{"compound": "Ag1 Al2 Cu1 O4", "space_group": "P-6m2, no. 187", "system": "+1% biaxial strain in the (0001) plane, other dimensions held", "method": "vdW-DF-cx", "computed lowest direct bandgap [eV]": 1.954}
{"compound": "Se2 Te1", "space_group": "Fdd2, no. 43", "method": "HISS", "computed band gap E_g [eV]": 0.7}